DFT results

Q: What does r2SCAN give for In5GaSn [Imma, no. 74]?
A: The absorption of a small sphere in water (400 to 700 nm) is 4.0 μm²/μm³ and the absorption of a small sphere in water (700 to 1350 nm) is 0.95 μm²/μm³.

Task: estimate the r2SCAN result for PdCu4Au5 [P4/mmm, no. 123].
Answer: absorption of a small sphere in water (400 to 700 nm) 27 μm²/μm³ and absorption of a small sphere in water (700 to 1350 nm) 2.8 μm²/μm³

Task: estimate the r2SCAN result for Li4Hg4In3 [P2/m, no. 10].
Answer: absorption of a small sphere in water (400 to 700 nm) 12 μm²/μm³ and absorption of a small sphere in water (700 to 1350 nm) 2.1 μm²/μm³

Task: estimate the r2SCAN result for CaAu2ZnAl2 [P-3m1, no. 164].
Answer: absorption of a small sphere in water (400 to 700 nm) 14 μm²/μm³ and absorption of a small sphere in water (700 to 1350 nm) 3.5 μm²/μm³

Task: estimate the r2SCAN result for RhCuGa2 [Cmme, no. 67].
Answer: absorption of a small sphere in water (400 to 700 nm) 10 μm²/μm³ and absorption of a small sphere in water (700 to 1350 nm) 2.7 μm²/μm³

Task: estimate the r2SCAN result for CeMgRuRh [Pmmm].
Answer: absorption of a small sphere in water (400 to 700 nm) 11 μm²/μm³ and absorption of a small sphere in water (700 to 1350 nm) 4.7 μm²/μm³

Task: estimate the r2SCAN result for PrRuSn [Pnma, no. 62].
Answer: absorption of a small sphere in water (400 to 700 nm) 13 μm²/μm³ and absorption of a small sphere in water (700 to 1350 nm) 5.0 μm²/μm³

Q: What does r2SCAN give for Fe5NiSi2 [P-4m2, no. 115]?
A: The absorption of a small sphere in water (400 to 700 nm) is 16 μm²/μm³ and the absorption of a small sphere in water (700 to 1350 nm) is 6.5 μm²/μm³.

Task: estimate the r2SCAN result for BaIr2Zn2B [P4/mmm].
Answer: absorption of a small sphere in water (400 to 700 nm) 12 μm²/μm³ and absorption of a small sphere in water (700 to 1350 nm) 5.7 μm²/μm³

Q: What does r2SCAN give for MgTi6S12 [C2/m, no. 12]?
A: The absorption of a small sphere in water (400 to 700 nm) is 15 μm²/μm³ and the absorption of a small sphere in water (700 to 1350 nm) is 4.2 μm²/μm³.

Task: estimate the r2SCAN result for LaAg5Al7 [Imm2, no. 44].
Answer: absorption of a small sphere in water (400 to 700 nm) 11 μm²/μm³ and absorption of a small sphere in water (700 to 1350 nm) 4.0 μm²/μm³

Task: estimate the r2SCAN result for Ba3Ag2Zn9 [Immm, no. 71].
Answer: absorption of a small sphere in water (400 to 700 nm) 21 μm²/μm³ and absorption of a small sphere in water (700 to 1350 nm) 5.9 μm²/μm³

Task: estimate the r2SCAN result for Sr2Cu3InGa4 [P-4m2, no. 115].
Answer: absorption of a small sphere in water (400 to 700 nm) 25 μm²/μm³ and absorption of a small sphere in water (700 to 1350 nm) 5.0 μm²/μm³

Task: estimate the r2SCAN result for RhRuTe4 [P21/c, no. 14].
Answer: absorption of a small sphere in water (400 to 700 nm) 7.7 μm²/μm³ and absorption of a small sphere in water (700 to 1350 nm) 2.7 μm²/μm³

Q: What does r2SCAN give for Ca3RhZn [Pmmn, no. 59]?
A: The absorption of a small sphere in water (400 to 700 nm) is 28 μm²/μm³ and the absorption of a small sphere in water (700 to 1350 nm) is 7.2 μm²/μm³.

Task: estimate the r2SCAN result for SrMgZn2 [Pnma, no. 62].
Answer: absorption of a small sphere in water (400 to 700 nm) 28 μm²/μm³ and absorption of a small sphere in water (700 to 1350 nm) 3.9 μm²/μm³

Q: What does r2SCAN give for BaPd3As [P4/nmm]?
A: The absorption of a small sphere in water (400 to 700 nm) is 18 μm²/μm³ and the absorption of a small sphere in water (700 to 1350 nm) is 6.3 μm²/μm³.

Task: estimate the r2SCAN result for Y5Pd4Pt [P4/mmm, no. 123].
Answer: absorption of a small sphere in water (400 to 700 nm) 33 μm²/μm³ and absorption of a small sphere in water (700 to 1350 nm) 8.3 μm²/μm³

Q: What does r2SCAN give for TiTaNbW [F-43m]?
A: The absorption of a small sphere in water (400 to 700 nm) is 14 μm²/μm³ and the absorption of a small sphere in water (700 to 1350 nm) is 5.5 μm²/μm³.

Q: What does r2SCAN give for EuTl2 [P63/mmc, no. 194]?
A: The absorption of a small sphere in water (400 to 700 nm) is 14 μm²/μm³ and the absorption of a small sphere in water (700 to 1350 nm) is 3.0 μm²/μm³.

Q: What does r2SCAN give for RuZn7 [Fm-3m, no. 225]?
A: The absorption of a small sphere in water (400 to 700 nm) is 9.1 μm²/μm³ and the absorption of a small sphere in water (700 to 1350 nm) is 4.8 μm²/μm³.

Q: What does r2SCAN give for Ca2Zn2Ge [C2/m, no. 12]?
A: The absorption of a small sphere in water (400 to 700 nm) is 17 μm²/μm³ and the absorption of a small sphere in water (700 to 1350 nm) is 5.8 μm²/μm³.

Q: What does r2SCAN give for Zr2Ir3Pt3 [Pmmm, no. 47]?
A: The absorption of a small sphere in water (400 to 700 nm) is 7.3 μm²/μm³ and the absorption of a small sphere in water (700 to 1350 nm) is 4.6 μm²/μm³.

Q: What does r2SCAN give for HfNbMnFe [F-43m, no. 216]?
A: The absorption of a small sphere in water (400 to 700 nm) is 7.8 μm²/μm³ and the absorption of a small sphere in water (700 to 1350 nm) is 3.8 μm²/μm³.